Compound & System & Functional & Remark & Energy change on desorption of the etch product [eV] \\
\hline
fluorinated α-Al₂O₃(0001), θ(F) = 15.3 nm⁻² & reaction Al(hfac)3* → Al vacancy + Al(hfac)3(g) at a top Al atom (originally bonded to 3 O and 3 F), 1.37 nm² cell & RPBE//r²SCAN+rVV10 & not checked against measurements & -0.81 \\
α-AlF₃(11-20) & reaction Al(acac)* + 2 F* → Al vacancy + AlF2(acac)(g) at a top Al atom (originally bonded to 5 F), 1.39 nm² cell & r²SCAN+rVV10 & not checked against measurements & 4.59 \\
fluorinated bixbyite In2O3(111), with 3.4 F per nm² & reaction In(hfac)* + 2 F* → In vacancy + InF2(hfac)(g) at a top In atom (originally bonded to 3 O and 3 F), 1.78 nm² cell & rev-vdW-DF2//r²SCAN+rVV10 & not checked against measurements; a state may be metastable & 4.63 \\
a-HfO₂ surface, F surface density 6.7 nm⁻² & reaction HfI* + 3 F* → Hf vacancy + HfF3I(g) at a top Hf atom (originally bonded to 5 F and 1 O), 1.19 nm² cell & HSE06-D3(BJ)//r²SCAN+rVV10 & not checked against measurements; one patch of a glass that a learned potential made; the surface is metastable, as it has a lower form & 4.22 \\
(10-14)-oriented CoCl₂ surface & reaction CoH2* → Co vacancy + CoH2(g) at a top Co atom (originally bonded to 5 Cl), 1.49 nm² cell & RPBE//r²SCAN+rVV10 & not checked against measurements; a state may be metastable; includes a rearrangement of the surface & 2.36 \\
fluorinated wurtzite ZnO(10-10), with 11.9 F per nm² & reaction Zn(en)* + 2 F* → Zn vacancy + ZnF2(en)(g) (en = ethylenediamine) at a top Zn atom (originally bonded to 4 F and 1 O), 1.34 nm² cell & ωB97M-V//r²SCAN+rVV10 & not checked against measurements; the surface is metastable, as it has a lower form & 3.14 \\
FeCl2(10-14) & reaction Fe* + 2 Cl* → Fe vacancy + FeCl2(g) at a top Fe atom (originally bonded to 5 Cl), 1.50 nm² cell & HSE06-D3(BJ)//r²SCAN+rVV10 & not checked against measurements; includes a rearrangement of the surface; the vacancy's form may be peculiar to r2SCAN+rVV10 & 3.52 \\
β-ZrF₄ (-111) surface & reaction Zr(CH3)2* + 2 F* → Zr vacancy + ZrF2(CH3)2(g) at a top Zr atom (originally bonded to 6 F), 1.80 nm² cell & rev-vdW-DF2//r²SCAN+rVV10 & not checked against measurements & 1.50 \\
Cu(111) with an adatom & reaction CuCl(PMe3)* → CuCl(PMe3)(g) at the added Cu atom (originally bonded to 3 Cu), 1.37 nm² cell & RPBE//r²SCAN+rVV10 & not checked against measurements & 0.38 \\
adsorbate-free β-Ga₂O₃(010) & reaction Ga(hfac)3* + 3 H* (on O) → Ga vacancy holding 3 H + Ga(hfac)3(g) at a top Ga atom (originally bonded to 3 O), 1.37 nm² cell & rev-vdW-DF2//r²SCAN+rVV10 & not checked against measurements; crowded by its periodic images; the surface is metastable, as it has a lower form & 2.82 \\
(100)-oriented HfF₄ surface & reaction Hf(THF)* + 4 F* → Hf vacancy + HfF4(THF)(g) at a top Hf atom (originally bonded to 6 F), 1.52 nm² cell & HSE06-D3(BJ)//r²SCAN+rVV10 & not checked against measurements & 3.85 \\
F-covered monoclinic ZrO₂(-111), 18.0 F atoms/nm² & reaction Zr(acac)4* → Zr vacancy + Zr(acac)4(g) at a top Zr atom (originally bonded to already come out onto the surface, 6.4 Å from its site, and has 6 F), in a rebuilt form of the surface, 1.33 nm² cell & r²SCAN+rVV10 & not checked against measurements; a state may be metastable; crowded by its periodic images; includes a rearrangement of the surface; the surface has many rebuilt forms, and lower ones may exist; the surface is metastable, as it has a lower form & 3.40 \\
(10-14)-oriented MgCl₂ surface & reaction Mg(NMe2)* + Cl* → Mg vacancy + MgCl(NMe2)(g) at a top Mg atom (originally bonded to 5 Cl), 1.56 nm² cell & RPBE//r²SCAN+rVV10 & not checked against measurements & 2.20 \\
α-PdCl₂(110) & reaction Pd(CO)* + 2 Cl* → Pd vacancy + PdCl2(CO)(g) at a top Pd atom (originally bonded to 4 Cl), 1.55 nm² cell & RPBE//r²SCAN+rVV10 & not checked against measurements & 1.05 \\
(01-12)-oriented InF₃ surface & reaction In(C2H5)* + 2 F* → In vacancy + InF2(C2H5)(g) at a top In atom (originally bonded to 6 F), 1.17 nm² cell & HSE06-D3(BJ)//r²SCAN+rVV10 & not checked against measurements; a state may be metastable & 3.81 \\
Mo(110) with an adatom & reaction Mo(acac)* → Mo(acac)(g) at the added Mo atom (originally bonded to 4 Mo), 1.75 nm² cell & RPBE//r²SCAN+rVV10 & not checked against measurements; a state may be metastable; another spin state is close in energy & 4.16 \\